r²SCAN+rVV10 gives the reaction Sb(CH3)3(g) → Sb(CH3)2* + CH3* (dissociative adsorption) at the two atoms of one dimer (bare As and bare As) on clean β2(2×4)-reconstructed InAs(001) (topmost dimer, cell area 2.96 nm²) (remark: this method missed its lab check on barriers; a higher saddle may lie on the way; the adsorbed state is at another site; the saddle covers only part of the step) an activation energy from the adsorbed state of 2.59 eV.

PBEsol ΔSCF on r²SCAN+rVV10 geometries predicts that a C atom (bonded to 3 H and C; one of 9 alike) of intact adsorbed Ta(NtBu)(NEt2)3 on bare β-Si3N4(0001) (coverage 0.67 per nm²) (remark: not checked against measurements; the surface is metastable, as it has a lower form) has a core-level C 1s binding-energy shift (relative to C bonded to 3 H and C in gaseous Ta(NtBu)(NEt2)3, a mean over 9 such atoms) of 0.68 eV.